With HSE, we obtain for MoTmO4 (C2/c) (remark: 4f levels left out) a computed E_gap of 1.47 eV.

With r²SCAN+U, we obtain for popovite (Cu5O10As2) a MFP above which phonons contribute half of κ_L at 300 K from the Boltzmann transport equation with r²SCAN+U of 25.1 nm and a 4-phonon to total scattering rate ratio τ_4ph⁻¹/τ_tot⁻¹ for heat-carrying modes (phonon BTE, r2SCAN+U, 300 K) of 21.0 %.

With Eliashberg theory (on r²SCAN's linear response, with PBEsol's spin-orbit correction), we obtain for IrY3O (Cmcm) a Sommerfeld coefficient γ (r2SCAN, SOC-corrected where applicable) of 6.93 mJ/(mol K²), a superconducting transition temperature from anisotropic Eliashberg theory in r2SCAN, including any correction for spin-orbit coupling of 0.0 K, a λ_ep of 0.34, a superconducting transition temperature from isotropic Eliashberg theory of 0.0 K, an electron–phonon coupling constant times mean square phonon energy (r2SCAN, including any spin–orbit correction) of 93 meV² and an ω_log (r2SCAN, with any SOC correction) of 12.7 meV.

Calculations on GaNbO4 (gallium niobate) (C2/m) with Meep, on r²SCAN with the gap of HSE06 yield a flat-lens zone efficiency η under 365 nm illumination of 64.5 %.

Calculations on Rh4KSb12 (Im-3) with r²SCAN yield a current spin polarization P (majority minus minority) of 0.00 %, a smallest principal plasma frequency of 1.64 eV, a plasma frequency maximized over polarization directions of 1.64 eV, a ρλ product of 48.9 10⁻¹⁶ Ω m², a best-axis ρλ product of 48.9 10⁻¹⁶ Ω m² and a worst-axis ρλ product of 48.9 10⁻¹⁶ Ω m².

With HSE06, with r²SCAN's spin-orbit correction, we obtain for CuSbTe2 (copper antimony ditelluride) (Pnma) (wavelength: 940, thickness: 800, diameter: 10, bias: 2.8, gap: HSE06, bands: hse06) a computed photodiode band gap of 0.66 eV.

Calculations on Rh5Fe2Ge (Pbam) with r²SCAN yield a volume per atom of 13.6 Å^3/atom.

Calculations on Zn4Ni3 (P63/m) with r²SCAN yield a G of 58 GPa and an elastic modulus (E) of 155 GPa.

Calculations on Ni2SbTe (P-6m2) with r²SCAN+rVV10 yield a volume per atom of 17.5 Å^3/atom.

With r²SCAN, we obtain for Ti2VMo2 (R-3m) a highest zone-centre vibrational wavenumber excluding the longitudinal-optical (LO) shift of 267 1/cm, a wavenumber of the softest optical phonon of 180 1/cm and an rms vibrational wavenumber of 194 1/cm.

With r²SCAN, from the Fermi surface, we obtain for In3Ni2 (P-3m1) a mean plasma frequency of 5.15 eV.

With phonons at Γ and the response to a field (r²SCAN), we obtain for Ruddlesden-Popper Ba2ZrO4 (I4/mmm) an ε_static as supplied to AMSET of 35.6 and an effective polar optical phonon energy ħω_po of 59 meV.

With r²SCAN+rVV10 with the gap of HSE06, with independent particles, we obtain for hexagonal cadmium selenide a maximum principal index of refraction at λ = 1550 nm of 2.51.

Calculations on In5Se8 (F-43m) with r²SCAN+rVV10 yield a bulk modulus of 46 GPa.

With Boltzmann equation in r²SCAN, we obtain for ThCa6O8 (Fm-3m) a wave-like tunneling fraction of the lattice thermal conductivity at 300 K from the Boltzmann transport equation with r2SCAN of 7.87 %, a ratio of maximum to minimum directional lattice thermal conductivity at 300 K from the Boltzmann transport equation with the r2SCAN functional of 1.00, a lowest principal lattice thermal conductivity at 300 K from the phonon Boltzmann equation with r2SCAN force constants of 4.68 W/mK, an average phonon broadening relative to mode frequency at 300 K from the BTE with the r2SCAN functional of 3.28 %, an orientation-averaged phonon thermal conductivity at 300 K from r²SCAN Boltzmann transport calculations of 4.68 W/mK and an isotropically averaged lattice contribution to the thermal conductivity for a crystallite size of 20 nm at 300 K (DFT, r2SCAN) of 2.04 W/mK.

Calculations on Dy2Ru3Ga9 (Cmcm) with r²SCAN yield a plasma frequency anisotropy ω_p,mid/ω_p,max along the principal axes of 0.96, an integrated solar absorptance A_sol of an optically flat surface of 48 %, a T_vis (daylight, 10 nm thick film) of 29 %, a −ε_1/ε_2 at 633 nm of 0.00, a R at 633 nm of 42 % and a polarised reflectance contrast ΔR at 633 nm of 6 points.

Calculations on InSb3Se6 (R3m) with AMSET without the carriers' screening of phonons (r²SCAN's bands fitted to HSE06's, with spin-orbit coupling) yield a polar optical phonon (POP) fraction of intrinsic electron scattering at 600 K of 92 %, a thermoelectric power factor (PF) anisotropy ratio, best/worst axis, with electron doping optimised for the best axis (AMSET, T = 600 K) of 1.0, a (S²σ)_max along the best-performing axis (n-type, T = 600 K, AMSET) of 13.1 μW/(cm K²), an n-type electrical conductivity from AMSET at a carrier density of 10¹⁹ cm⁻³ and T = 600 K of 137 S/cm and an electron mobility at n = 10¹⁹ cm⁻³ and 600 K (AMSET) of 85 cm2/V·s.

With r²SCAN, we obtain for Mn3Rb2O4 (Ibam) a total magnetic moment per atom of 0.00 Bohr magnetons per atom.

Calculations on CdAg2SiTe2Se2 (C2) with r²SCAN+rVV10 yield a total magnetic moment per atom of 0.00 Bohr magnetons per atom.

With a photodiode's simulation (drift-diffusion, with HSE06's gap and AMSET on r²SCAN's bands), we obtain for Th2LiNa3S6 (C2/m) a photodiode saturation current density of 309.6 A/cm² and a QE (λ = 213 nm) of 100 %.

Calculations on Zn3K2Se4 (Ibam) with an independent-particle absorption spectrum (r²SCAN, shifted to HSE06's gap) yield a computed offset of the absorption edge above E_g of 0.11 eV.

Calculations on Bi4O4Se3 (Amm2) with r²SCAN yield an ε_∞ (r2SCAN) of 11.25.

With Meep, on r²SCAN, we obtain for Pd2Y3Si3 (Cmcm) an extinction ratio of the wire grid at 248 nm of 29.7 dB and a WGP transmittance at 248 nm of 45 %.

Calculations on AuSbAs (P213) with r²SCAN yield a total magnetic moment per atom of 0.00 Bohr magnetons per atom.